First-principles data

When tetragonal Sr₅Ge₂Bi [I4/mcm] (wavelength: 633, thickness: 10) is calculated with PBEsol, the yellowness (b*) is 5, the C* is 5, the solar absorptance α_s (flat surface) is 57 %, the light transmittance τ_v of a layer of thickness 10 nm under daylight illumination is 25 %, the bandwidth of hyperbolic dispersion is 0.00 eV and the difference in reflectivity between polarization directions at a wavelength of 633 nm is 1 points. We ran r2SCAN on orthorhombic PbHgSe [Cmme] (wavelength: 633, thickness: 10) and found that its yellowness (b*) is -8, its C* is 8, its solar absorptance α_s (flat surface) is 50 %, its light transmittance τ_v of a layer of thickness 10 nm under daylight illumination is 17 %, its bandwidth of hyperbolic dispersion is 0.00 eV and its difference in reflectivity between polarization directions at a wavelength of 633 nm is 7 points.